Simulation summary

r2SCAN ΔSCF on r2SCAN+rVV10 geometries run on hydroxylated monoclinic ZrO2(-111), with 4.5 bridging OH per nm², C atom (bonded to O and Mo; one of 6 alike) of intact adsorbed Mo(CO)6, coverage 0.75 per nm² (remark: its lab check passed, but had no case like this; less sure, as electrons probably drifted into a level that the hole pulls down) finished: carbon 1s ionisation energy referred to the adsorbate-free surface's vacuum level after calibration against a single measured line = 292.79 eV
LAK on r2SCAN geometries run on amorphous In-Ga oxide (In:Ga = 2:1), O atom (bonded to 2 In and 2 Ga; 3.19 Å from the defect) at interstitial H (charge -1; as a hydroxyl; nearest metals In at 2.4 Å, In at 2.6 Å, In at 2.7 Å, In at 2.8 Å and Ga at 3.1 Å) (remark: such values missed their lab check; a learned potential made the glass; metals trap two of the electrons, and in HSE06 such forms are almost never as stable as charge +1) finished: C_Q (e²qQ/h) of ¹⁷O = 2.04 MHz
scalar-relativistic PBE0 run on an isolated pair of neutral Mg and Ag atoms, lowest electronic state found, relative to the separate atoms (remark: not checked against measurements) finished: interaction energy at a separation of 0.5 Å = 1085.8 eV, interaction energy at a separation of 0.6 Å = 617.6 eV, interaction energy at a separation of 0.7 Å = 373.6 eV, interaction energy at a separation of 0.8 Å = 236.3 eV, interaction energy at a separation of 0.9 Å = 153.1 eV, interaction energy at a separation of 1 Å = 98.49 eV
r²SCAN run on Si at the coincidence interface of Cu(111) with Ru(0001), one solute atom per 0.72 nm², matched at 13:12 surface cells, rotated by 16.1°, Ru strained by -2.7% and -2.7% (remark: not checked against measurements; an idealized interface, with no sites tried inside the Ru; the conductor would break within itself first) finished: free-surface segregation energy of a solute from a substitutional site in bulk Cu to the Cu fracture surface (negative if bound) = -0.44 eV
CCSD(T)//PBE0-D3(BJ) run on the gas-phase reaction HfEt4 + H2O → HfEt3(OH) + C2H6 (remark: not checked against measurements; the reactants first form a complex; the barrier from the reactants' complex may be much higher) finished: single-step enthalpy barrier at 298 K from separated reactants = -22.4 kJ mol⁻¹
r2SCAN-D4//ωB97X-D3(BJ) run on gaseous WO2Cl2, name: dichlorodioxotungsten (remark: not checked against measurements) finished: ionisation energy (vertical) = 11.43 eV, adiabatic ionization energy = 11.22 eV, vertical electron affinity = 1.37 eV, adiabatic electron affinity = 2.01 eV, vertical detachment energy of the anion = 2.68 eV
optB88-vdW//rev-vdW-DF2 run on CH4* on Ni(111) (remark: the same calculation in rev-vdW-DF2 missed its lab check on binding energies) finished: harmonic Gibbs free energy of adsorption at 10 Pa and 200 °C = 0.63 eV, harmonic Gibbs free energy of adsorption at 10 Pa and 300 °C = 0.78 eV, harmonic Gibbs free energy of adsorption at 10 Pa and 400 °C = 0.93 eV
r2SCAN-D4/SMD//B3LYP-D4 with no outer waters and a literature proton hydration energy run on deprotonation of [NbO(H3SiO4)(OH)2(H2O)2] to [NbO(H3SiO4)(OH)3(H2O)]⁻ and H⁺ in aqueous solution, ligand, in any protonation state: silicate (remark: the same calculation in ωB97M-V/SMD missed its lab check; the method's mean absolute error on like measurements is 4.0 log units) finished: acid dissociation exponent at 25 °C = 5.9
scalar-relativistic LDA run on an isolated pair of neutral Ar and Y atoms, lowest electronic state found, spin-unrestricted (remark: unlike r2SCAN's) finished: Nα − Nβ at R = 1 Å = 1
r2SCAN+rVV10//rev-vdW-DF2 run on elementary step AlH3(N(CH3)3)* → AlH2(N(CH3)3)* + H* over the Rh(111) slab (remark: this method puts whole depositions too far uphill; the slab's lower magnetic state isn't used) finished: reaction energy with each species adsorbed separately = -0.08 eV
r²SCAN run on H interstitial in amorphous In-Ga-Zn-O (In:Ga:Zn = 1:2:1), N = 171 atoms, sample 7, EF − E_CBM = 0, with respect to ½H2 (remark: a learned potential made the glass; not checked against measurements; includes a lasting rearrangement of the glass) finished: formation energy at the energetically preferred site for a hydroxyl beside a pair of trapped electrons, net charge -1 = 0.59 eV
r2SCAN+rVV10 run on amorphous Al2O3 surface bearing 7.2 OH groups per nm², tetrakis(dimethylamido)hafnium adsorbed on a full inhibitor layer of (dimethylamino)trimethylsilane (bound by SiMe3(NMe2) + H* → SiC3H9* + C2H7N; 2.7 per nm²), less one molecule per cell,, 1.11 nm² supercell (remark: one patch of a glass that a learned potential made; the slab has a lower form) finished: closest approach of the molecule's H to any surface Al atom = 2.65 Å, precursor Hf height above the top non-hydrogen atom of the undisturbed layer = 0.4 Å, Q_Bader(adsorbate) = 0.02 e